{"compound": "MnFe4Pt4Ni", "space_group": "P4mm, #99", "method": "PET-OMat-S (machine-learned potential)", "lowest optical phonon at the zone centre (negative if imaginary) [cm⁻¹]": 43.98}